We ran EAM (force field) on TaWMoAl [F-43m, cubic] and found that its V/N is 17 A^3/atom. We ran DFT (PBE) on Sc2InN3 [P-3m1, trigonal] and found that its calculated electronic band gap is 0.5 eV. We ran DFT-LDA on an ultrathin sheet of W2MoS6 and found that its EA is 4.2 eV. In the lab, unstrained PtSn (B8_1, P63/mmc) shows a band gap of 0 eV (a metal, no gap). When NiAs-type PtSn [P63/mmc] (+2% uniaxial strain along [11-20]) is calculated with r2SCAN meta-GGA, the calculated electronic band gap is 0.0 eV. When In2ClBr [P4/mmm, tetragonal] is calculated with DFT-LDA, the calculated electronic band gap is 0.6 eV. We ran DFT (PBE) on PtIn2 [Fm-3m] and found that its E_f is -0.5 eV atom⁻¹. When PtNiCu2 [C2/m, monoclinic] ((010) in-plane biaxial strain of +3%) is calculated with PET-OMat-S (machine-learned potential), the V/N is 13 A^3/atom. When an ultrathin sheet of GeSe (-3% in-plane biaxial strain) is calculated with HSE06 hybrid DFT, the EA is 3.1 eV. We ran DFT (PBE) on Hf2Ti3CN4 [R3m] (-3% biaxial strain in the (0001) plane) and found that its N(E) within ~0.2 eV of EF is 0.346 states/eV per atom, its E(ε) − E(0) is 31.45 meV/atom and its average in-plane stress (σxx + σyy)/2 (tensile > 0) is -16.40 GPa. When MgZn2Te3 [P3m1] (-1.6% biaxial strain in the (11-20) plane) is calculated with r2SCAN meta-GGA, the εzz (z normal to the (11-20) plane) is 1.384 %. We ran r2SCANh on Y3Al2InN6 [P31m, trigonal] and found that its calculated lowest direct bandgap is 2.406 eV. When VTaSi2 [Pmmm, orthorhombic] is calculated with DFT (PBE), the V/N is 14 A^3/atom. When Fe2CoNi [P4mm, tetragonal] is calculated with DFT (PBEsol), the net magnetic moment μ is 1.9 μB per atom. As measured, SnO2 (P42/mnm) has a density of 7.02 g/cm³ (cassiterite) and a = 4.74, c = 3.19 Å (rutile). When rutile SnO2 [P42/mnm] is calculated with DFT-LDA, the D_calc is 7.032 g cm⁻³, the average nearest-neighbor distance is 2.045 angstrom, the cell length a is 4.724 angstrom, the lattice parameter c is 3.190 angstrom and the mean bond length between the Sn site and its 4 nearest neighbours is 2.050 angstrom. When La3TiAl2O9 [P4/mmm, tetragonal] is calculated with r2SCAN meta-GGA, the N(E) within ~0.4 eV of EF is 0.152 states/eV per atom, the DOS spin polarization near EF is 57.93 % and the maximum site-projected spin moment is 0.686 μ_B. We ran EAM (force field) on NiAgAl2 [R3m, rhombohedral] ((0001) in-plane biaxial strain of -3%) (remark: doubtful: it relaxed to a cell whose proportions differ from the given one's by over 8%) and found that its V/N is 15 A^3/atom. We ran PBE0 on ScInN2 [P3m1, trigonal] and found that its calculated lowest direct bandgap is 3.114 eV. When ScGaSi2O7 [C2] (at 5 GPa) is calculated with DFT (PBEsol), the longest center-to-vertex distance in the Ga coordination polyhedron is 2.037 angstrom and the dilatation ΔV/V is -2.830 %. Measurements on BaSnO3 (Pm-3m) find a band gap of 3.1 eV (perovskite). We ran optB88-vdW on cubic BaSnO3 and found that its calculated electronic band gap is 0.0 eV. We ran PBE0@PBE on BaCaHfZrO6 [I-4, tetragonal] ((100) in-plane biaxial strain of -1%) and found that its calculated lowest direct bandgap is 6.404 eV. We ran revPBE on Hf2VWMn4 [R-3m] and found that its N(E) within ~0.2 eV of EF is 0.554 states/eV per atom, its DOS spin polarization near EF is -35.33 % and its maximum site-projected spin moment is 0.311 μ_B. When MgGe2WO5 [P3m1, trigonal] (under 0.5 GPa) is calculated with rVV10, the V/N is 14 A^3/atom. When Mo2Fe2NiSi4 [P3m1] is calculated with DFT (PBE) (remark: doubtful: it includes the strain energy of another functional's geometry), the E_f is -0.1 eV atom⁻¹. When Mg3STe2 [P3m1, trigonal] is calculated with HSE06@PBE, the calculated lowest direct bandgap is 2.457 eV. When PbTaTe3 [P63/mmc, hexagonal] is calculated with DFT (PBEsol), the E_f is -0.1 eV atom⁻¹. We ran DFT-LDA on TaPI [P-6m2, hexagonal] (P-6m2 chemical order, 5% hetero-pairs) and found that its N(E) within ~0.4 eV of EF is 0.549 states/eV per atom. When Hf2ZrNbO8 [Pmm2, orthorhombic] ((001) in-plane biaxial strain of +1%) is calculated with DFT (PBE), the V/N is 11 A^3/atom. When In2Cr2Ga2O9 [Pbam, orthorhombic] is calculated with PBE+U, the cell length a is 7.212 angstrom, the b-axis length is 8.646 angstrom and the lattice parameter c is 6.110 angstrom. We ran SevenNet-l3i5 (machine-learned potential) on ScGa2AlO6 [R3, rhombohedral] and found that its V/N is 10 A^3/atom. When W4STe7 [Cm, monoclinic] is calculated with r2SCAN meta-GGA (remark: doubtful: it includes the strain energy of another functional's geometry), the E_f is -0.1 eV atom⁻¹. We ran DFT (PBE) on Hf2W2C3 [R-3m, rhombohedral] (+1% uniaxial deformation along [0001]) and found that its calculated electronic band gap is 0.0 eV. We ran DFT-LDA on Mo2C [Pbcn] (at 5 GPa) and found that its N(E) within ~0.4 eV of EF is 0.542 states/eV per atom.